- IGZO in P2/m, #10, nearest-neighbor V_Ga–V_O pair, ordered cation arrangement, O site bonded to 2 Ga and 2 Zn at 1.99 Å on average, net magnetization 2 μB (q = +1), 1 μB (q = 0): DD-r2SCAN + one-dimensional multiphonon theory with HSE06 coupling (remark: one charge is never the lowest (negative U); from an extrapolated curve; near or past the s-wave limit, so it only shows fast capture; such values missed their lab check badly, and real capture can be far faster) direct non-radiative multiphonon capture cross-section for holes at room temperature, defect initially in charge state 0 3.5e-15 cm²
- monoclinic hafnium oxide, B_Hf center, total spin moment of 1 μB in the 0 charge state and 0 μB in the -1 charge state: HSE06 + one-dimensional multiphonon theory (remark: it has rearranged away from the named sites; the host also self-traps holes; from an extrapolated curve; near or past the s-wave limit, so it only shows fast capture; such values missed their lab check badly, and real capture can be far faster) direct non-radiative multiphonon capture cross-section for holes at room temperature, defect initially in charge state -1 1.2e-13 cm², direct non-radiative multiphonon capture cross-section for holes at 150 K, defect initially in charge state -1 2.5e-13 cm², direct non-radiative multiphonon capture cross-section for holes at 450 K, defect initially in charge state -1 8.1e-14 cm², hole capture coefficient Cp at room temperature by direct multiphonon capture, initial charge state -1 8.2e-07 cm³/s, thermal activation energy of σp near 300 K, hole capture by the defect in charge state -1 -0.03 eV
- 4H-silicon carbide, nearest-neighbor F_C–V_Si pair, hexagonal Si site plus cubic (k) C site, M(q = +2) = 1 μ_B, M(q = +1) = 2 μ_B: r2SCAN + one-dimensional multiphonon theory with HSE06 coupling (remark: may be a broken-symmetry spin state; such values missed their lab check badly, and real capture can be far faster) direct non-radiative multiphonon capture cross-section for holes at room temperature, defect initially in charge state +1 7.5e-18 cm²
- diamond-cubic germanium in Fd-3m, #227, C_i center, total spin moment of 1 μB in the +1 charge state and 0 μB in the 0 charge state: DD-r2SCAN + one-dimensional multiphonon theory with HSE06 coupling (remark: the spin is unsure; from an extrapolated curve; such values missed their lab check badly, and real capture can be far faster) direct non-radiative multiphonon capture cross-section for holes at room temperature, defect initially in charge state 0 5.7e-15 cm²
- wurtzite gallium nitride, V_N center, total spin moment of 0 μB in the +3 charge state and 1 μB in the +2 charge state: DD-r2SCAN + one-dimensional multiphonon theory with HSE06 coupling (remark: one charge is never the lowest (negative U); from an extrapolated curve; other routes probably dominate; such values missed their lab check badly, and real capture can be far faster) direct non-radiative multiphonon capture cross-section for electrons at room temperature, defect initially in charge state +3 9.1e-24 cm²
- c-silicon, nearest-neighbor Ag_Si–H_i pair, total spin moment of 2 μB in the 0 charge state and 1 μB in the -1 charge state: HISS + one-dimensional multiphonon theory with HSE06 coupling (remark: the spin is unsure; from an extrapolated curve; such values missed their lab check badly, and real capture can be far faster) direct non-radiative multiphonon capture cross-section for electrons at room temperature, defect initially in charge state 0 6.9e-19 cm²
- α-quartz SiO2 in P3221, interstitial C, net spin 1 μB at charge +1 and 0 μB at charge 0: HSE06 + one-dimensional multiphonon theory (remark: one charge is never the lowest (negative U); the same atoms are lower as another defect; such values missed their lab check badly, and real capture can be far faster) direct non-radiative multiphonon capture cross-section for holes at room temperature, defect initially in charge state 0 1.5e-19 cm², direct non-radiative multiphonon capture cross-section for holes at 150 K, defect initially in charge state 0 1.4e-19 cm², direct non-radiative multiphonon capture cross-section for holes at 450 K, defect initially in charge state 0 2.5e-19 cm², hole capture coefficient Cp at room temperature by direct multiphonon capture, initial charge state 0 8.6e-13 cm³/s, thermal activation energy of σp near 300 K, hole capture by the defect in charge state 0 0.02 eV
- cubic gallium arsenide, V_As center, total spin moment of 1 μB in the 0 charge state and 0 μB in the -1 charge state: DD-r2SCAN + one-dimensional multiphonon theory with HSE06 coupling (remark: one charge is never the lowest (negative U); one vibration describes it poorly; from an extrapolated curve; other routes probably dominate; near or past the s-wave limit, so it only shows fast capture; such values missed their lab check badly, and real capture can be far faster) direct non-radiative multiphonon capture cross-section for holes at room temperature, defect initially in charge state -1 5.3e-15 cm²
- beta-Si3N4 in P63/m, interstitial N, net spin 1 μB at charge -2 and 0 μB at charge -3, in a metastable form at charge -3: HISS + one-dimensional multiphonon theory with HSE06 coupling (remark: one charge is never the lowest (negative U); the repulsion is overstated; depends on where the coupling is taken; such values missed their lab check badly, and real capture can be far faster) direct non-radiative multiphonon capture cross-section for electrons at room temperature, defect initially in charge state -2 4.2e-21 cm²
- zinc-blende ZnS, Sn_Zn center, total spin moment of 1 μB in the +1 charge state and 0 μB in the 0 charge state: HSE06 + one-dimensional multiphonon theory (remark: other routes probably dominate; such values missed their lab check badly, and real capture can be far faster) direct non-radiative multiphonon capture cross-section for electrons at room temperature, defect initially in charge state +1 2.3e-21 cm², direct non-radiative multiphonon capture cross-section for electrons at 150 K, defect initially in charge state +1 1.2e-23 cm², direct non-radiative multiphonon capture cross-section for electrons at 450 K, defect initially in charge state +1 8.6e-20 cm², direct multiphonon electron capture coefficient at room temperature for the defect in charge state +1 6e-14 cm³/s, thermal activation energy of σn near 300 K, electron capture at q = +1 0.23 eV
- ordered Hf0.5Zr0.5O2 in Pc, #7, V_O center, 2Hf+1Zr-coordinated O site (mean 2.11 Å), net spin polarization 0 μB in the +2 charge state and 1 μB in the +1 charge state: DD-r2SCAN + one-dimensional multiphonon theory with HSE06 coupling (remark: from an extrapolated curve; near or past the s-wave limit, so it only shows fast capture; such values missed their lab check badly, and real capture can be far faster) direct non-radiative multiphonon capture cross-section for electrons at room temperature, defect initially in charge state +2 4.5e-16 cm²
- sapphire (alumina), Fe_Al center, total spin moment of 2 μB in the +1 charge state and 3 μB in the 0 charge state, with a metastable structure in the 0 charge state: DD-r2SCAN + one-dimensional multiphonon theory with HSE06 coupling (remark: a lower electronic state was found; such values missed their lab check badly, and real capture can be far faster) direct non-radiative multiphonon capture cross-section for holes at room temperature, defect initially in charge state 0 3.7e-19 cm²
- beta-gallium oxide, N_i center, total spin moment of 1 μB in the +2 charge state and 2 μB in the +1 charge state, with a metastable structure in the +2 charge state: HISS + one-dimensional multiphonon theory with HSE06 coupling (remark: other routes probably dominate; depends on where the coupling is taken; such values missed their lab check badly, and real capture can be far faster) direct non-radiative multiphonon capture cross-section for electrons at room temperature, defect initially in charge state +2 8.2e-20 cm²
- A-type lanthanum oxide, Zn_La center, total spin moment of 1 μB in the -2 charge state and 0 μB in the -3 charge state: r2SCAN + one-dimensional multiphonon theory with HSE06 coupling (remark: one charge is never the lowest (negative U); the carrier changes its orbital on the way; from an extrapolated curve; other routes probably dominate; such values missed their lab check badly, and real capture can be far faster) direct non-radiative multiphonon capture cross-section for electrons at room temperature, defect initially in charge state -2 1.5e-21 cm²
- HfSiO4 in I41/amd, vacancy of Si, net spin 4 μB at charge +2 and 3 μB at charge +1, in a metastable form at charge +1: DD-r2SCAN + one-dimensional multiphonon theory with HSE06 coupling (remark: the same atoms are lower as another defect; depends on where the coupling is taken; such values missed their lab check badly, and real capture can be far faster) direct non-radiative multiphonon capture cross-section for holes at room temperature, defect initially in charge state +1 2.2e-21 cm²
- zinc-blende Si0.5Ge0.5, W_Si center, ordered alloy, total magnetic moment 2 μB for q = 0 and 1 μB for q = -1: r2SCAN + one-dimensional multiphonon theory with HSE06 coupling (remark: the same atoms are lower as another defect; the spin is unsure; one charge would lose its carrier to a band; such values missed their lab check badly, and real capture can be far faster) direct non-radiative multiphonon capture cross-section for electrons at room temperature, defect initially in charge state 0 6.5e-18 cm²